DFT results

With r²SCAN+rVV10, we obtain for HfO2 (polar orthorhombic Pca2₁) doped with Be on 6.25% of the cation sublattice and charge-balanced by vacancies on 3.12% of O sites (stress-free, one quasi-random Hf30Be2O62 cell, uniform polarization reversal with oxygen crossing the cation planes, through Pbcm) a mean anion–cation relative displacement of 0.744 Å and an effective charge of an anion over its travel of -2.00 e.